Calculated properties

Calculations on a neutral C interstitial in Cu7Zn (Fm-3m) (32-atom cell, Cu-rich) with DFT (PBEsol) yield a formation energy of 2.59 eV. Calculations on MoInO<sub>4</sub> (P2<sub>1</sub>/c) with DFT (PBEsol) yield a net magnetic moment of 0.17 μB/atom. With r2SCAN-L, we obtain for a lanthanum-for-barium substitution (La<sub>Ba</sub>) in BaGa<sub>4</sub> (I4/mmm) (1 out of 5) (remark: doubtful: it includes the strain energy of another functional's geometry) a substitution energy of -0.15 eV. Calculations on In<sub>3</sub>Al<sub>2</sub>P<sub>4</sub>Sb(11-20) (R3m) (6.2 Å thick) with r2SCAN meta-GGA yield an electron affinity of 4.68 eV.